| crystal | symmetry | system | functional | result |
|---|---|---|---|---|
| delta-yttrium(II) hydride | - | - | vdW-DF-C09 | density of states within about 0.4 eV of the Fermi level 0.226 states/eV per atom |
| Pt2PdSn | Pmmm, #47 | with the lattice vectors of Pt2PdAl | HSE | density of states within about 0.4 eV of the Fermi level 0.183 states/eV per atom |
| PtPd4Bi | C2/m, #12 | - | optB86b-vdW | density of states within about 0.4 eV of the Fermi level 0.776 states/eV per atom |
| HfTi5C3N3 | P4mm, #99 | - | r2SCAN+SOC | density of states within about 0.4 eV of the Fermi level 0.314 states/eV per atom |
| Ti4ZnPt | Cmmm, #65 | - | HSE | density of states within about 0.4 eV of the Fermi level 0.581 states/eV per atom; highest zone-centre vibration of the computed cell 318.7 cm⁻¹; energy of mixing from Ti2Pt and Ti2Zn in the I4/mmm structure -0.771 meV/atom |
| Mg6La4CuAg | Fmm2 | - | DFT-LDA | density of states within about 0.4 eV of the Fermi level 0.883 states/eV per atom |
| Ta8AlGaGe2 | P422, #89 | (001) biaxial strain, ε = +2.4% | DFT-LDA | density of states within about 0.4 eV of the Fermi level 0.643 states/eV per atom |
| Ta3NbHf2C6 | P3m1, #156 | - | OFR2 | density of states within about 0.4 eV of the Fermi level 0.294 states/eV per atom |
| TiNbCo10 | C2/m, #12 | - | GGA-PBEsol | density of states within about 0.4 eV of the Fermi level 1.115 states/eV per atom; spin polarisation near the Fermi level -34.71 %; shear modulus (Hill average) 107.1 GPa; Young's modulus (Hill average) 278.1 GPa; highest zone-centre vibration of the computed cell 288.5 cm⁻¹; largest spin moment on one atom 1.324 μB |
| Co8Al3C | P422 | - | r²SCAN | density of states within about 0.4 eV of the Fermi level 0.655 states/eV per atom; spin polarisation near the Fermi level -64.31 %; largest spin moment on one atom 1.543 μB |
| ordered NbS1.25Se0.75 | P3m1, #156 | - | EV93 | density of states within about 0.4 eV of the Fermi level 0.726 states/eV per atom |
| YScW10 | C2/m, #12 | - | WC | density of states within about 0.4 eV of the Fermi level 0.657 states/eV per atom |